When MgYAg2 (P4/mmm) is calculated with SCAN, the average DOS within approximately ±0.4 eV of the Fermi level is 0.509 states/eV per atom. When Ba2PdPtH8 (C2/m, No. 12) is calculated with GGA-PBEsol, the bulk modulus K is 36 GPa. When Rb3SeO4H (P-43m) is calculated with SG4 (remark: without LO-TO splitting), the highest-frequency Γ mode without LO–TO splitting is 818 1/cm. We ran SOGGA on B20 RuGe (P213) (-3% uniaxial strain along [001]) and found that its lowest ω_opt(Γ) (< 0 if imaginary) is 115.5 1/cm. We ran r²SCAN on Zr4InN2S (P-6m2, No. 187) and found that its intrinsic resistivity at 300 K is 33.3 μΩ-cm. When LuLaC2 (R-3m, No. 166) is calculated with SevenNet-l3i5 (machine-learned potential), the polycrystalline shear modulus in the Voigt-Reuss-Hill approximation is 47.82 GPa, the Young's modulus (Voigt–Reuss–Hill average) is 128.0 GPa, the C11 is 190.0 GPa, the C12 is 93.29 GPa, the C13 is 103.2 GPa and the C33 is 211.7 GPa. We ran GGA-PBEsol on Ti8Pb3Ge (Imm2) and found that its average DOS within approximately ±0.4 eV of the Fermi level is 1.011 states/eV per atom and its ΔH_mix relative to Ti2Ge (P63/mmc) and Ti2Pb (P63/mmc) is 13.46 meV per atom. We ran HSE06 on NaSiH (P21/m, No. 11) and found that its computed direct gap Eg,dir is 1.046 eV. When KGaSe2 (C2/c) (+2.4% biaxial strain in the (001) plane) is calculated with WC, the cell volume per atom is 30.5 Å³/atom. We ran GGA-PBEsol on V2WMo2 (R-3m, No. 166) and found that its average DOS within approximately ±0.2 eV of the Fermi level is 0.576 states/eV per atom, its polycrystalline shear modulus in the Voigt-Reuss-Hill approximation is 101.4 GPa, its Young's modulus (Voigt–Reuss–Hill average) is 268.8 GPa, its C11 is 384.8 GPa, its C12 is 181.4 GPa and its C13 is 204.5 GPa. When RuNiCu (P3m1) is calculated with GGA-PBEsol, the cell volume per atom is 11.9 Å³/atom. We ran LDA on Fe2Pd2Al (R-3m) and found that its computed bandgap energy is 0.00 eV. When NaAgPbSnCl6 (R3, No. 146) is calculated with r2SCAN+SOC, the cell volume per atom is 28.4 Å³/atom. We ran MACE-MPA-0 (machine-learned potential) on FeMn2CoAl2 (I4/mmm, No. 139) and found that its enthalpy of formation is -0.23 eV per atom. We ran r2SCAN+SOC on HfZrTi2Ta4Ge4 (Amm2, No. 38) (under 4 GPa) and found that its computed bandgap energy is 0.00 eV. We ran r2SCAN+D3(BJ)-ATM on ZnGa2SeSTe2 (P1, No. 1) and found that its conduction-band effective mass is 0.17 m_e. We ran MACE-MPA-0 (machine-learned potential) on Cd3Be2S4Se (R3m, No. 160) and found that its enthalpy of formation is -0.64 eV per atom. We ran PET-OMAD-S (machine-learned potential) on AgCu5 (R32) and found that its C44 is 41.90 GPa, its Poisson's ratio νH in the Hill approximation is 0.364, its polycrystalline P-wave velocity is 4.674 km/s, its transverse acoustic velocity vT in polycrystalline form is 2.159 km/s and its Debye temperature derived from elastic moduli is 313.8 K. When Ba2MnZn2As2O2 (I4/mmm) (+0.5% biaxial strain in the (001) plane) is calculated with PBEsol+DMFT, the max. long-lived d moment (PM state) is 4.698 μB and the max. instantaneous d moment is 4.727 μB. When ScAlN2 (P-4m2, No. 115) (under 2 GPa) is calculated with GGA-PBEsol, the lowest ω_opt(Γ) (< 0 if imaginary) is 268.1 1/cm, the κl,avg (300 K) is 85.27 W/m-K, the κL perpendicular to c at 300 K is 100.0 W/m-K, the κL along the c axis at 300 K is 55.77 W/m-K and the isotopically pure lattice thermal conductivity κ_pure at 300 K, averaged over x, y and z is 85.34 W/m-K. When half-Heusler TiIrAs (under 2 GPa) is calculated with vdW-DF-C09, the computed direct gap Eg,dir is 1.076 eV. We ran r2SCAN+D3(BJ) on Hf4Te3Se (I4mm, No. 107) and found that its cell volume per atom is 23.7 Å³/atom. We ran HSE06 on CsSrCO3F (P-6m2, No. 187) and found that its computed direct gap Eg,dir is 6.065 eV. We ran GGA-PBEsol on BaAlSn (P-6m2, No. 187) and found that its lowest ω_opt(Γ) (< 0 if imaginary) is -39.33 1/cm.